First-principles data

CrON in #12 | DFT-r2SCAN | Bader partial charge averaged over Cr sites: 1.87 e | Bader partial charge averaged over O sites: -1.11 e | Bader partial charge averaged over N sites: -0.76 e
Mn6Co5Ru in #71 | DFT-r2SCAN | Bader partial charge averaged over Mn sites: 0.50 e | Bader partial charge averaged over Co sites: -0.44 e | Bader partial charge averaged over Ru sites: -0.81 e
Sc4Ta2Ga3C3 in #15 | DFT-r2SCAN | Bader partial charge averaged over Sc sites: 1.62 e | Bader partial charge averaged over Ta sites: 1.44 e | Bader partial charge averaged over Ga sites: -1.04 e | Bader partial charge averaged over C sites: -2.09 e
BaAuSb3 in #11 | r²SCAN+rVV10 | Bader partial charge averaged over Ba sites: 1.32 e | Bader partial charge averaged over Au sites: -0.75 e | Bader partial charge averaged over Sb sites: -0.19 e
FeRh2Pt8 in #12 | DFT-r2SCAN | Bader partial charge averaged over Fe sites: 1.05 e | Bader partial charge averaged over Rh sites: 0.24 e | Bader partial charge averaged over Pt sites: -0.19 e
Sr2CuAgSb2 in #187 | r²SCAN+rVV10 | Bader partial charge averaged over Sr sites: 1.43 e | Bader partial charge averaged over Cu sites: -0.22 e | Bader partial charge averaged over Ag sites: -0.43 e | Bader partial charge averaged over Sb sites: -1.10 e
C13H8Cu2N2O5 in C2/c | r²SCAN+rVV10 | Bader partial charge averaged over N sites: -1.33 e | Bader partial charge averaged over H sites: 0.11 e | Bader partial charge averaged over Cu sites: 0.82 e | Bader partial charge averaged over C sites: 0.49 e | Bader partial charge averaged over O sites: -1.23 e
Pd3Zn3Si in R-3m | DFT-r2SCAN | Bader partial charge averaged over Pd sites: -0.59 e | Bader partial charge averaged over Zn sites: 0.47 e | Bader partial charge averaged over Si sites: 0.35 e
NiS2O6F2 in #147 | r²SCAN+U+rVV10 | Bader partial charge averaged over Ni sites: 1.50 e | Bader partial charge averaged over S sites: 4.11 e | Bader partial charge averaged over O sites: -1.38 e | Bader partial charge averaged over F sites: -0.72 e
Th2OsSi3 in #69 | DFT-r2SCAN | Bader partial charge averaged over Th sites: 1.77 e | Bader partial charge averaged over Os sites: -1.79 e | Bader partial charge averaged over Si sites: -0.58 e
Ag2BeSnS4 in #82 | DFT-r2SCAN | Bader partial charge averaged over Ag sites: 0.44 e | Bader partial charge averaged over Be sites: 1.68 e | Bader partial charge averaged over Sn sites: 1.59 e | Bader partial charge averaged over S sites: -1.04 e
CuFeAlS4 in #91 | DFT-r2SCAN | Bader partial charge averaged over Cu sites: 0.61 e | Bader partial charge averaged over Fe sites: 1.11 e | Bader partial charge averaged over Al sites: 2.36 e | Bader partial charge averaged over S sites: -1.02 e